{"formula": "rhombohedral PbGeTe2", "sg": "R3m, No. 160", "xc": "DFT-LDA", "atomic volume [Å3/atom]": 28}
{"formula": "trigonal Ga2Al4SbAs5", "sg": "P3m1, No. 156", "xc": "HSE06 hybrid DFT", "calculated VBM–CBM gap [eV]": 0.7}
{"formula": "tetragonal PdCuTi4", "sg": "P4/mmm, No. 123", "xc": "DFT (PBE)", "remark": "doubtful", "electronic density of states near the Fermi level (within about 0.2 eV) [states/eV per atom]": 1.613}
{"formula": "cubic Fe5Co3", "sg": "Im-3m, No. 229", "case": "under biaxial strain of +3% in the (111) plane", "xc": "CHGNet 0.3.0 (machine-learned potential)", "atomic volume [Å3/atom]": 12}
{"formula": "orthorhombic MnFeCo2Ni4", "sg": "Pmm2, No. 25", "case": "under biaxial strain of +0.75% in the (001) plane", "xc": "MACE-MPA-0 (machine-learned potential)", "atomic volume [Å3/atom]": 11}
{"formula": "monoclinic TaNbO5", "sg": "Pm, No. 6", "xc": "BLYP", "remark": "doubtful", "harmonic mean of the directional hole effective masses [m0]": 2.216}
{"formula": "tetragonal LaRu2Ge2", "sg": "I4/mmm, No. 139", "case": "under biaxial strain of +2% in the (110) plane", "xc": "SCAN", "calculated VBM–CBM gap [eV]": 0.0}
{"formula": "rutile ZnF2", "sg": "P42/mnm", "case": "+1.6% uniaxial strain along [100], other dimensions held", "xc": "DFT (PBEsol)", "total (electronic + ionic) dielectric constant": 8}
{"formula": "tetragonal Sc2GaN3", "sg": "I4/mmm, No. 139", "xc": "DFT (PBE)", "calculated direct gap E_g,dir [eV]": 0.486}
{"formula": "tetragonal Pb2AlNbO6", "sg": "P4/mmm, No. 123", "case": "+3% [110] uniaxial strain, lateral dimensions fixed", "xc": "DFT (PBE)", "energy difference ΔE with respect to the unstrained lattice [meV atom⁻¹]": 10.06, "longitudinal stress in uniaxial tension (+) or compression (−) [GPa]": 8.475}
{"formula": "tetragonal Sn2Ge2Se3Te", "sg": "P4/mmm, No. 123", "xc": "SevenNet-0 (machine-learned potential)", "atomic volume [Å3/atom]": 26}
{"formula": "rhombohedral GaTe", "sg": "R3m, No. 160", "xc": "PBE+D3(BJ)", "lowest zone-center optical phonon frequency (negative if imaginary) [1/cm]": 44.48}